{"compound": "Sn4TeS3", "space_group": "Pm-3m", "method": "r2SCAN+rVV10", "volume [Å³ per atom]": 26}
{"compound": "rhombohedral MgGaAsPo", "space_group": "R3m", "method": "r2SCAN", "volume [Å³ per atom]": 29}
{"compound": "monoclinic InGeO", "space_group": "P2₁/m", "method": "r2SCAN", "volume [Å³ per atom]": 20}
{"compound": "Cu9Ge", "space_group": "P-1", "method": "r2SCAN", "volume [Å³ per atom]": 12}
{"compound": "SrAlO2F", "space_group": "Pnma", "method": "r2SCAN", "volume [Å³ per atom]": 14}
{"compound": "rhombohedral ZrTi₃Mn₄Fe₄", "space_group": "R3m", "method": "r2SCAN", "volume [Å³ per atom]": 14}
{"compound": "Nb3As4", "space_group": "C2/m", "method": "r2SCAN+rVV10", "volume [Å³ per atom]": 18}
{"compound": "In2RuMoSe6", "space_group": "P1", "method": "r2SCAN+rVV10", "volume [Å³ per atom]": 24}
{"compound": "MgNi3Mn2O8", "space_group": "Imm2", "method": "r2SCAN+U", "volume [Å³ per atom]": 10}
{"compound": "Be5C2H2", "space_group": "P63mc", "method": "r2SCAN", "volume [Å³ per atom]": 8}
{"compound": "TiCo2Be", "space_group": "Fm-3m", "method": "PBEsol", "volume [Å³ per atom]": 11}
{"compound": "rhombohedral KHf₂V₃O₁₂", "space_group": "R3̄c", "method": "r2SCAN+rVV10", "volume [Å³ per atom]": 17}
{"compound": "CuSnP", "space_group": "P-3m1", "method": "r2SCAN+rVV10", "volume [Å³ per atom]": 18}
{"compound": "hexagonal Ti₇Ge", "space_group": "P6̄m2", "method": "r2SCAN", "volume [Å³ per atom]": 17}
{"compound": "monoclinic AgZnBSe₃", "space_group": "Pc", "method": "r2SCAN+rVV10", "volume [Å³ per atom]": 20}
{"compound": "tetragonal WCr₂Be₄B₄", "space_group": "I4/mmm", "method": "r2SCAN", "volume [Å³ per atom]": 8}
{"compound": "triclinic CaTi₄O₈", "space_group": "P1̄", "method": "r2SCAN+U", "volume [Å³ per atom]": 13}
{"compound": "Sc2Ir2B", "space_group": "P2/m", "method": "r2SCAN", "volume [Å³ per atom]": 15}
{"compound": "triclinic Cu₈MnTa₁₀F₆₀", "space_group": "P1̄", "method": "r2SCAN+U", "volume [Å³ per atom]": 24}
{"compound": "hexagonal Ti₂NiAl₃", "space_group": "P6₃/mmc", "method": "r2SCAN", "volume [Å³ per atom]": 15}
{"compound": "Co2B2O3Se3", "space_group": "P3", "method": "r2SCAN+rVV10", "volume [Å³ per atom]": 15}
{"compound": "rhombohedral LaCu₃O₆", "space_group": "R3̄m", "method": "r2SCAN", "volume [Å³ per atom]": 14}
{"compound": "triclinic Al₂NbVTe₆", "space_group": "P1̄", "method": "r2SCAN+rVV10", "volume [Å³ per atom]": 28}
{"compound": "WSe5", "space_group": "P-3", "method": "r2SCAN+rVV10", "volume [Å³ per atom]": 24}